Calculations on the point defect N_P (site 3 of 3) in Ga8P6AsSb (No. 38) (x_N = 8.33%) with DFT-r2SCAN yield a lattice parameter a of 7.779 angstrom, a b lattice parameter of 7.804 angstrom, a c lattice constant of 10.99 angstrom, a mean distance between the dopant and its 4 nearest neighbours of 2.071 angstrom and an atomic volume change ΔΩ/Ω0 of -3.134 %.
Calculations on TiHfCo12Si8 (No. 187) with PET-OMat-S (machine-learned potential) yield a bulk elastic modulus of 207 GPa.